Simulation summary

| Crystal | Case | Method | Remark | Total ionization cross section at an incident electron energy of 100 eV [Å²] | Total ionization cross section at an incident electron energy of 200 eV [Å²] | Total ionization cross section at an incident electron energy of 500 eV [Å²] | Total ionization cross section at an incident electron energy of 1000 eV [Å²] |
|---|---|---|---|---|---|---|---|
| gaseous CoO(OH)2 | name: dihydroxooxocobalt | binary-encounter-Bethe (BEB) theory on G0W0 levels//ωB97X-D3(BJ) | not checked against measurements | 8.93 | 8.13 | 5.42 | 3.47 |